{"formula": "Ni2Al3", "sg": "P-3m1, No. 164", "case": "iodine at an interstitial site, I in another low-energy site, 6×Al + 4×Ni coordination, host Al and Ni moved off the lattice sites, 0.71 Å away from the nearest ideal Al site", "xc": "r²SCAN", "shortest I-Al distance [Å]": 2.54, "shortest I-Ni distance [Å]": 2.56, "distance of I from the nearest vacated Ni site [Å]": 1.9}